VMg$_2$O$_3$ (space group I4/mmm) / DFT-HSE06 / net magnetic moment: 0.00 μB/atom
CaPbBi4Nb4O18 (space group Cm) / DFT-HSE06 / net magnetic moment: 0.00 μB/atom
Pb$_4$NaRb$_3$ (space group Cmcm) / DFT-r2SCAN / net magnetic moment: 0.00 μB/atom
AlBi23Ge2O40 (space group P1) / r2SCANh / net magnetic moment: 0.00 μB/atom
Y$_3$C$_5$ (space group P4/mmm) / DFT-r2SCAN / net magnetic moment: 0.00 μB/atom
GaSnO$_4$B (space group Pnma) / DFT-r2SCAN / net magnetic moment: 0.00 μB/atom
MoSr$_8$Ba$_7$O$_{16}$ (space group C2/m) / DFT-r2SCAN / net magnetic moment: 0.00 μB/atom
CuZn3Ni36O40 (space group P-1) / r2SCANh (remark: the magnetic order is undecided) / net magnetic moment: 0.09 μB/atom
Ge$_2$TeSe (space group Pm) / r2SCAN+rVV10 / net magnetic moment: 0.00 μB/atom
half-Heusler BiPtDy / DFT-r2SCAN (remark: 4f moments left out) / net magnetic moment: 0.00 μB/atom
Ga$_{10}$Si$_2$O$_{19}$ (space group Pm) / DFT-r2SCAN / net magnetic moment: 0.00 μB/atom
Dy5Tl4 (space group P63/mcm) / DFT-r2SCAN (remark: 4f moments left out) / net magnetic moment: 0.00 μB/atom
CrPr$_2$N$_3$ (space group Immm) / r2SCAN+rVV10 (remark: 4f moments left out) / net magnetic moment: 0.00 μB/atom
PtNiSi (space group F$\bar{4}$3m) / DFT-r2SCAN / net magnetic moment: 0.00 μB/atom
CdMgS$_2$ (space group P$\bar{4}$m2) / r2SCAN+rVV10 / net magnetic moment: 0.00 μB/atom
CoMnAs (space group Pnma) / DFT-r2SCAN / net magnetic moment: 1.03 μB/atom
GaHf3N2 (space group P63/mmc) / DFT-PBEsol / net magnetic moment: 0.00 μB/atom
Ho$_2$C$_2$Se (space group C2/c) / DFT-r2SCAN (remark: 4f moments left out) / net magnetic moment: 0.00 μB/atom
PtCaF$_6$ (space group R$\bar{3}$) / DFT-r2SCAN / net magnetic moment: 0.00 μB/atom
A-site-ordered perovskite Ru$_4$Cu$_3$SrO$_{12}$ / DFT-r2SCAN / net magnetic moment: 0.25 μB/atom
AlGaAsP (space group R3m) / DFT-r2SCAN / net magnetic moment: 0.00 μB/atom
In$_2$O$_3$ (space group Pbcn) / r2SCAN+rVV10 / net magnetic moment: 0.00 μB/atom
Na$_6$Ge$_2$Se$_7$ (space group C2/c) / r2SCAN+rVV10 / net magnetic moment: 0.00 μB/atom
TiBa$_7$N$_6$ (space group Pbcn) / r2SCAN+rVV10 / net magnetic moment: 0.00 μB/atom
Sc$_2$TeSe (space group R3m) / DFT-r2SCAN / net magnetic moment: 0.00 μB/atom
PbZn15Ge16O48 (space group R3) / r2SCANh / net magnetic moment: 0.00 μB/atom
Na$_2$CN$_2$ (space group C2/m) / DFT-r2SCAN / net magnetic moment: 0.00 μB/atom
Al$_7$Cu$_4$BiO$_{16}$ (space group P2/m) / r2SCAN+U / net magnetic moment: 0.00 μB/atom
In$_5$Cd$_2$Mg$_5$ (space group C2/m) / DFT-r2SCAN / net magnetic moment: 0.00 μB/atom
WZr$_{15}$Ca$_{16}$O$_{48}$ (space group P$\bar{1}$) / r2SCAN0 (remark: the magnetic order is undecided) / net magnetic moment: 0.03 μB/atom
orthorhombic ZnSb (space group Pbca) / DFT-r2SCAN / net magnetic moment: 0.00 μB/atom
Ga$_9$Co$_4$Ti$_{11}$ (space group Cmmm) / DFT-r2SCAN (remark: the magnetic order is undecided) / net magnetic moment: 0.06 μB/atom